DFT results

3C-SiC (space group F-43m) by derived from VASP (r2SCAN), and from the RPA on the lowest face (on RPBE's orbitals, with r2SCAN's relaxation) -> RPA Griffith toughness 1.77 MPa √m
ZnGeN2 (space group P-4m2) by derived from our DFT code (r2SCAN), and from the RPA on the lowest face (on RPBE's orbitals, with r2SCAN's relaxation) -> RPA Griffith toughness 1.03 MPa √m
hexagonal Be₃BaO₄ (space group P-62c, No. 190) by derived from our DFT code (r2SCAN), and from the RPA on the lowest face (on RPBE's orbitals, with r2SCAN's relaxation) -> RPA Griffith toughness 0.58 MPa √m